Simulation summary

1. ordered Fr2KI0.5Cl2.5 (P-3m1, #164): HSE06 ΔH_mix relative to Fr2KI3 (P-3m1) and Fr2KCl3 (P-3m1) 3.757 meV atom⁻¹